Computed values

formula, symmetry, case, theory, remark, result
4H-silicon carbide, "P63mc, #186", "Mg dopant on a Si site adjacent to a F dopant on a C site, 4H polytype, charge 0, spin 1/2, on the hexagonal site of C and the quasi-cubic site of Si, about C1 symmetry, nucleus: Mg with 1 F at 2.06 Å and 3 C at 2.06 to 2.07 Å, part of the defect, 3.26 Å from the atom with the most spin", DD-PBE0 on HSE06 geometries, this charge is never the stable one, CQ(²⁵Mg) 21.8 MHz; local spin population from Voronoi analysis 0.029 electrons
MgO, Fm-3m, "Na on Mg's site next to a vacancy of Mg, charge -1, spin 1, about C2v symmetry, nucleus: Mg with 6 O at 2.04 to 2.15 Å, 2.15 Å from the atom with the most spin, mean of 4 alike", PBEsol on HSE06 geometries, -, CQ(²⁵Mg) 2.43 MHz; local spin population from Voronoi analysis -0.004 electrons
beta-Ga2O3, C2/m, "Mg on Ga's site next to interstitial Ga, charge +1, spin 1/2, on the Ga site with 6 O at a mean 2.00 Å, about C1 symmetry, nucleus: Mg with 6 O at 2.01 to 2.17 Å, part of the defect, 3.22 Å from the atom with the most spin", HSE06, "this charge is never the stable one; the sign means little, as η is near 1", CQ(²⁵Mg) -2.75 MHz; quadrupolar asymmetry parameter ηQ 0.90
alpha-quartz silica, "P3221, #154", "Cu interstitial adjacent to a Mg dopant on a Si site, charge +2, spin 3/2, about C1 symmetry, nucleus: Mg with 4 O at 1.91 to 1.95 Å, part of the defect, 1.95 Å from the atom with the most spin", HSE06, "the sign means little, as η is near 1", CQ(²⁵Mg) -7.36 MHz; quadrupolar asymmetry parameter ηQ 0.90